DFT results

Task: estimate the HSE06+D3 result for Hf2ZrS3Se3 (space group Cm).
Answer: energy of mixing ΔE_mix (reference states: HfSSe and ZrSSe, both in space group Cm) -0.072 meV per atom